According to rev-vdW-DF2, Se_S in free-standing monolayer 1T-ZrS<sub>2</sub> (remark: such values missed their lab check) has a (0/+2) thermodynamic transition level above the valence band edge of -0.42 eV, a (0/+2) thermodynamic transition level below the conduction band edge of 1.56 eV and a Fermi-level position of the +2/0 charge-state transition, with the vacuum level as zero of -7.01 eV. At the r²SCAN+rVV10+SOC level, substitutional Zn on the Sn site in a freestanding puckered SnS monolayer (remark: depends on the cell's size; one charge is never the lowest in HSE06 (negative U); such values missed their lab check) shows a (0/+1) thermodynamic transition level above the valence band edge of -0.29 eV, a (0/+1) thermodynamic transition level below the conduction band edge of 2.08 eV and a Fermi-level position of the +1/0 charge-state transition, with the vacuum level as zero of -5.25 eV. At the DD-RSH-CAM + a hydrogenic model with r²SCAN's band mass level, the point defect Cl<sub>N</sub> in GaN shows a (+1/+2) thermodynamic transition level above the valence band edge of 3.52 eV, a (+1/+2) thermodynamic transition level below the conduction band edge of 0.11 eV, a (0/+1) thermodynamic transition level above the valence band edge of 3.61 eV and a (0/+1) thermodynamic transition level below the conduction band edge of 0.03 eV. According to DD-RSH-CAM, the point defect I<sub>Si</sub> in B20 RuSi (remark: an unsure finite-size correction; spin-orbit coupling matters here, and is left out; a less sure level; a charge may not be stable; this method missed its lab check) has a (+2/+3) thermodynamic transition level above the valence band edge of 0.11 eV, a (+2/+3) thermodynamic transition level below the conduction band edge of 0.35 eV, a (+1/+2) thermodynamic transition level above the valence band edge of 0.22 eV and a (+1/+2) thermodynamic transition level below the conduction band edge of 0.25 eV. According to HSE06, Pd on Si's site in 4H-SiC (space group P63mc) (on the 2b site with 4 C neighbours at a mean 1.89 Å) (remark: less sure for a partly filled d or f shell; the host's gap may be too narrow) has a (-2/-1) thermodynamic transition level above the valence band edge of 2.56 eV and a (-2/-1) thermodynamic transition level below the conduction band edge of 0.58 eV. At the HSE06 level, the point defect Al<sub>In</sub> in bixbyite In<sub>2</sub>O<sub>3</sub> (Wyckoff 8a site, 6-fold coordinated by O, mean neighbour distance 2.18 Å) (remark: the carriers may be the host's own; a charge may not be stable; the host's gap may be too narrow) shows a (0/+2) thermodynamic transition level above the valence band edge of 0.51 eV and a (0/+2) thermodynamic transition level below the conduction band edge of 2.10 eV. According to HSE06, interstitial O in amorphous In-Ga-Zn oxide (In:Ga:Zn = 1:2:1) (at a site where it rests at charge 0 as a peroxide ion, with O bonded to Zn at 2.00 Å, Zn at 2.03 Å, Zn at 2.14 Å, and O bonded to Ga at 2.03 Å) (remark: a learned potential made the glass; not checked against measurements, and a related check on crystals missed; one site in one model) has a (-2/0) thermodynamic transition level above the valence band edge of 1.76 eV. According to HISS, the point defect Os<sub>Al</sub> in corundum (Al<sub>2</sub>O<sub>3</sub>) (spin magnetic moments of 1 and 0 μB in charge states -2 and -3, respectively) (remark: one charge is never the lowest (negative U); this method missed its lab check) has a (-3/-2) thermodynamic transition level above the valence band edge of 8.00 eV and a (-3/-2) thermodynamic transition level below the conduction band edge of 1.45 eV. At the r2SCAN level, the point defect B<sub>i</sub> in m-HfO<sub>2</sub> (net spin moment: 1 μB for charge -2, 0 μB for charge -3, metastable defect configuration for charge -2) (remark: one charge is never the lowest (negative U); this method missed its lab check) shows a (-3/-2) thermodynamic transition level above the valence band edge of 3.75 eV and a (-3/-2) thermodynamic transition level below the conduction band edge of 0.84 eV. At the HSE06 level, the H<sub>i</sub>–V<sub>Ge</sub> pair in argutite (GeO<sub>2</sub>) (global-minimum configuration found for each charge state) (remark: not checked against measurements) shows a (-3/-2) thermodynamic transition level above the valence band edge of 1.74 eV, a ∂(ε(-2/-3) − E<sub>VBM</sub>)/∂P of 10 meV/GPa and a d[E<sub>C</sub> − ε(-2/-3)]/dP of 43 meV/GPa. According to G0W0@r²SCAN + r²SCAN+rVV10 relaxation energies, the point defect Ir<sub>B</sub> in h-BN (space group P6<sub>3</sub>/mmc) (remark: spin-orbit coupling matters here, and is left out; less sure for a partly filled d or f shell; the host's gap may be too narrow; not converged with the cell's size; not checked against measurements) has a (0/+1) thermodynamic transition level above the valence band edge of 1.87 eV and a (-1/0) thermodynamic transition level above the valence band edge of 4.07 eV. At the dielectric-dependent range-separated hybrid r²SCAN level, interstitial Cl inside the layer in free-standing monolayer BiOCl (remark: the defect holds the carrier little better than the perfect sheet does; the same atoms are lower as another defect; a charge is only barely stable; such values missed their lab check) shows a (+1/+2) thermodynamic transition level above the valence band edge of 0.60 eV, a (+1/+2) thermodynamic transition level below the conduction band edge of 4.33 eV and a Fermi-level position of the +2/+1 charge-state transition, with the vacuum level as zero of -8.21 eV. According to DD-r²SCAN, Ta on Hf's site in HfZrO4 (space group Pc) (an ordered alloy, in its lowest form at each charge) (remark: not checked against measurements) has a (0/+1) thermodynamic transition level above the valence band edge of 5.02 eV, a ∂(ε(+1/0) − E<sub>VBM</sub>)/∂P of 14 meV/GPa and a d[E<sub>C</sub> − ε(+1/0)]/dP of 0 meV/GPa. At the HSE06 level, the point defect Cu<sub>i</sub> in 2H-MoS<sub>2</sub> (remark: a lower state may be missing; less sure for a partly filled d or f shell; this method missed its lab check) shows a (0/+1) thermodynamic transition level above the valence band edge of 1.25 eV and a (0/+1) thermodynamic transition level below the conduction band edge of 0.20 eV. According to HSE06, the point defect Hg<sub>Ga</sub> in InGaZnO<sub>4</sub> (space group P2/m) (cation-ordered cell, M = 0 μB at charge +1, M = 1 μB at charge 0) has a (0/+1) thermodynamic transition level above the valence band edge of 0.41 eV and a (0/+1) thermodynamic transition level below the conduction band edge of 2.61 eV. According to DD-r²SCAN, the point defect W<sub>Ga</sub> in β-Ga<sub>2</sub>O<sub>3</sub> (Ga site with 6 O ligands, mean bond length 2.00 Å, net spin moment 1 μB when the charge is +2 and 2 μB when it is +1) has a (+1/+2) thermodynamic transition level above the valence band edge of 3.51 eV and a (+1/+2) thermodynamic transition level below the conduction band edge of 2.03 eV. According to HSE06, Hf on W's site beside a vacancy of S in free-standing monolayer 2H-WS2 (remark: depends on the cell's size; such values missed their lab check) has a (0/+1) thermodynamic transition level above the valence band edge of -0.15 eV, a (0/+1) thermodynamic transition level below the conduction band edge of 2.51 eV and a Fermi-level position of the +1/0 charge-state transition, with the vacuum level as zero of -6.26 eV. According to r²SCAN with HSE06 band edges, Si on O's site in Pb2ZrTiO6 (space group R3m) (on the 9b site with 1 Ti + 1 Zr neighbours at a mean 2.05 Å) (remark: the host's gap is unsure) has a (+2/+4) thermodynamic transition level above the valence band edge of 2.83 eV, a (+2/+4) thermodynamic transition level below the conduction band edge of 1.05 eV, a (-2/+2) thermodynamic transition level above the valence band edge of 2.97 eV and a (-2/+2) thermodynamic transition level below the conduction band edge of 0.91 eV. At the HSE06 level, the point defect Rh<sub>Si</sub> in alpha-Si<sub>3</sub>N<sub>4</sub> (substitutional on Wyckoff letter c (multiplicity 6), nitrogen coordination number 4, mean neighbour distance 1.74 Å) (remark: less sure for a partly filled d or f shell; the host's gap may be too narrow) shows a (0/+1) thermodynamic transition level above the valence band edge of 1.55 eV, a (0/+1) thermodynamic transition level below the conduction band edge of 4.58 eV, a (-1/0) thermodynamic transition level above the valence band edge of 2.62 eV, a (-1/0) thermodynamic transition level below the conduction band edge of 3.51 eV, a (-2/-1) thermodynamic transition level above the valence band edge of 3.90 eV and a (-2/-1) thermodynamic transition level below the conduction band edge of 2.23 eV. According to r²SCAN+rVV10+SOC, Nb on Mo's site in free-standing monolayer MoSi2N4 (remark: such values missed their lab check) has a (-1/0) thermodynamic transition level above the valence band edge of 0.46 eV, a (-1/0) thermodynamic transition level below the conduction band edge of 1.44 eV and a Fermi-level position of the 0/-1 charge-state transition, with the vacuum level as zero of -5.02 eV. At the r²SCAN+rVV10+SOC level, SH on Se's site in free-standing monolayer 1T-PtSe2 (remark: such values missed their lab check) shows a (0/+1) thermodynamic transition level above the valence band edge of 0.57 eV, a (0/+1) thermodynamic transition level below the conduction band edge of 0.82 eV, a Fermi-level position of the +1/0 charge-state transition, with the vacuum level as zero of -5.18 eV, a (-1/0) thermodynamic transition level above the valence band edge of 1.10 eV, a (-1/0) thermodynamic transition level below the conduction band edge of 0.30 eV and a Fermi-level position of the 0/-1 charge-state transition, with the vacuum level as zero of -4.65 eV. According to HSE06, the point defect Ge<sub>Si</sub> in alpha-quartz SiO<sub>2</sub> (space group P3<sub>2</sub>21) (spin magnetic moments of 0 and 1 μB in charge states 0 and -1, respectively) (remark: the same atoms are lower as another defect) has a (-1/0) thermodynamic transition level above the valence band edge of 7.22 eV and a (-1/0) thermodynamic transition level below the conduction band edge of 0.60 eV. According to r²SCAN with HSE06 band edges, the point defect Ni<sub>i</sub> in ZrO<sub>2</sub> (space group P4<sub>2</sub>/nmc) (remark: a lower state may be missing; less sure for a partly filled d or f shell; an unsure finite-size correction; a charge may not be stable; the host's gap may be too narrow) has a (+3/+4) thermodynamic transition level above the valence band edge of 1.68 eV and a (+3/+4) thermodynamic transition level below the conduction band edge of 4.03 eV. At the r²SCAN+rVV10+SOC level, S on Se's site in free-standing monolayer GaSe (remark: such values missed their lab check) shows a (-2/0) thermodynamic transition level above the valence band edge of 3.13 eV, a (-2/0) thermodynamic transition level below the conduction band edge of -0.56 eV and a Fermi-level position of the 0/-2 charge-state transition, with the vacuum level as zero of -2.92 eV. At the DD-RSH-CAM level, the point defect B<sub>i</sub> in sellaite (MgF<sub>2</sub>) (remark: a lower state may be missing; the host's gap may be too wide; this method missed its lab check) shows a (-2/-1) thermodynamic transition level above the valence band edge of 13.13 eV, a (-2/-1) thermodynamic transition level below the conduction band edge of 1.07 eV, a (-3/-2) thermodynamic transition level above the valence band edge of 13.64 eV and a (-3/-2) thermodynamic transition level below the conduction band edge of 0.57 eV. According to HSE06, the point defect C<sub>N</sub> in InAl<sub>7</sub>N<sub>8</sub> (space group Cm) (ordered-alloy cell, site 2a, Al coordination number 4, mean interatomic distance to these Al atoms 1.92 Å) (remark: the host's gap may be too narrow; not checked against measurements) has a (0/+1) thermodynamic transition level above the valence band edge of 0.38 eV, a (0/+1) thermodynamic transition level below the conduction band edge of 4.17 eV, a (-1/0) thermodynamic transition level above the valence band edge of 1.56 eV and a (-1/0) thermodynamic transition level below the conduction band edge of 2.99 eV. According to DD-RSH-CAM, the point defect H<sub>F</sub> in CaF<sub>2</sub> (space group Fm-3m) (remark: the host's gap may be too wide) has a (0/+2) thermodynamic transition level above the valence band edge of 7.49 eV, a (0/+2) thermodynamic transition level below the conduction band edge of 5.85 eV, a (-2/0) thermodynamic transition level above the valence band edge of 12.34 eV and a (-2/0) thermodynamic transition level below the conduction band edge of 1.00 eV. According to HSE06, Cl on C's site in C (space group Fd-3m) (in its lowest form at each charge) (remark: the spin is unsure) has a (-1/0) thermodynamic transition level above the valence band edge of 3.98 eV, a ∂(ε(0/-1) − E<sub>VBM</sub>)/∂P of 3 meV/GPa and a d[E<sub>C</sub> − ε(0/-1)]/dP of 3 meV/GPa. At the r²SCAN+rVV10+SOC level, Ti_ad on free-standing ML β-Sb (remark: such values missed their lab check) shows a (0/+1) thermodynamic transition level above the valence band edge of 0.05 eV, a (0/+1) thermodynamic transition level below the conduction band edge of 1.18 eV, a Fermi-level position of the +1/0 charge-state transition, with the vacuum level as zero of -4.75 eV, a (-1/0) thermodynamic transition level above the valence band edge of 0.92 eV, a (-1/0) thermodynamic transition level below the conduction band edge of 0.32 eV and a Fermi-level position of the 0/-1 charge-state transition, with the vacuum level as zero of -3.89 eV. At the rev-vdW-DF2 level, Se_int inside the layer in free-standing Janus MoSSe monolayer (2H phase) (remark: the same atoms are lower as another defect; its spin or shape changed in this method; such values missed their lab check) shows a (-1/0) thermodynamic transition level above the valence band edge of 2.01 eV, a (-1/0) thermodynamic transition level below the conduction band edge of -0.39 eV and a Fermi-level position of the 0/-1 charge-state transition, with the vacuum level as zero of -3.86 eV. According to HSE06 on r²SCAN geometries, a-SiOC with 9% C and no H, with a single La interstitial (mean of per-cell minimum-energy sites) (remark: not checked against measurements; the glass is a bond-switching model; a charge between them is left out, as it didn't stay on the guest) has a (+1/+3) thermodynamic transition level above the valence band edge of 2.36 eV. According to r²SCAN+rVV10+SOC, free-standing 2H-MoSe<sub>2</sub> monolayer with Pd at the Se site (remark: such values missed their lab check) has a (-1/0) thermodynamic transition level above the valence band edge of 1.51 eV, a (-1/0) thermodynamic transition level below the conduction band edge of -0.05 eV and a Fermi-level position of the 0/-1 charge-state transition, with the vacuum level as zero of -3.97 eV.